When interstitial H in a TiN(001)/m-HfO<sub>2</sub>(010)/TiN(001) stack (4.2 Å from the electrode's outer plane at interface 1, in the monoclinic HfO2, 9.4×10¹³ per cm²) is calculated with r2SCAN (remark: one site in one model; includes another atom's leaving its site; includes a wider rearrangement of the stack; only its sign was checked against measurements), the electron injection barrier shift (positive = EWF increase) is 0.28 eV.
When Nb incorporated in place of Hf in a stack of (010)-oriented monoclinic HfO<sub>2</sub> between (110)-oriented molybdenum electrodes with 5.6 additional O per nm² (3.2 Å from the electrode's outer plane at interface 1, in the monoclinic HfO2, at a site bonded to 7 O, 9.4×10¹³ per cm²) is calculated with HSE06 (remark: one site in one model; only its sign was checked against measurements), the electron injection barrier shift (positive = EWF increase) is -0.20 eV.
When F_i in an amorphous-SiO<sub>2</sub> stack bounded by W(110) electrodes, with 1.8 more O atoms per nm² (1.6 Å from the electrode's outer plane at interface 1, 8.8×10¹³ per cm²) is calculated with r2SCAN (remark: one site in one model; only its sign was checked against measurements), the electron injection barrier shift (positive = EWF increase) is 0.06 eV.
When F replacing O in the TiN(001) / a-ZrO<sub>2</sub> / TiN(001) stack (2.0 Å from the electrode's outer plane at interface 1, at a site bonded to 1 Ti + 3 Zr, 8.6×10¹³ per cm²) is calculated with PBEsol (remark: one site in one model; includes another atom's leaving its site; includes a wider rearrangement of the stack; the oxide holds a little charge at the Fermi level; only its sign was checked against measurements), the electron injection barrier shift (positive = EWF increase) is -0.10 eV.
We ran PBEsol on interstitial O in a metal/insulator/metal stack of amorphous HfO<sub>2</sub> between W(110) electrodes, with 6.2 more O per nm² (1.4 Å from the electrode's outer plane at interface 2, 8.8×10¹³ per cm²) (remark: one site in one model; only its sign was checked against measurements) and found that its electron injection barrier shift (positive = EWF increase) is 0.00 eV.
When the C_O substitutional defect in the TaN(001)/m-HfO<sub>2</sub>(001)/TaN(001) heterostructure (2.2 Å from the electrode's outer plane at interface 1, at a site bonded to 2 Hf + 1 Ta, 7.5×10¹³ per cm²) is calculated with PBEsol (remark: one site in one model; only its sign was checked against measurements), the electron injection barrier shift (positive = EWF increase) is 0.21 eV.
We ran LAK on Mo on Al's site in a stack of amorphous Al2O3 between Mo(110) electrodes (2.3 Å from the electrode's outer plane at interface 1, at a site bonded to 4 O, 8.9×10¹³ per cm²) (remark: one site in one model; the defect moves or rebonds away from this site; includes another atom's leaving its site; includes a wider rearrangement of the stack; only its sign was checked against measurements) and found that its electron injection barrier shift (positive = EWF increase) is -0.12 eV.
We ran PBEsol on interstitial C in a stack of orthorhombic Hf0.5Zr0.5O2 between TiN(111) electrodes with 5.6 more O per nm² (1.4 Å from the electrode's outer plane at interface 1, 6.3×10¹³ per cm²) (remark: one site in one model; the defect moves or rebonds away from this site; the oxide holds a little charge at the Fermi level; only its sign was checked against measurements) and found that its electron injection barrier shift (positive = EWF increase) is 0.12 eV.